DFT results

| compound | space group | case | functional | specific surface energy [J/m²] |
|---|---|---|---|---|
| cubic Sc6Al2N | Fm-3m | (1 1 1) face | DFT (r2SCAN) | 1.3 |
| tetragonal DyOF | P4/nmm | (1 0 1) face | DFT (r2SCAN) | 0.9 |
| cubic ThP2O7 | Pa-3 | (1 0 0) face | DFT (r2SCAN) | 0.7 |
| monoclinic AgNi2O4 | P2/m | (1 0 0) face | DFT (r2SCAN) | 0.8 |